Calculated properties

Within r2SCAN, Sr4Ag3Au [Pmm2] is found to have a volume-normalised absorption cross-section of a small spherical particle in water over 400–700 nm of 40 μm²/μm³ and a volume-normalised absorption cross-section of a small spherical particle in water over 700–1350 nm of 7.7 μm²/μm³.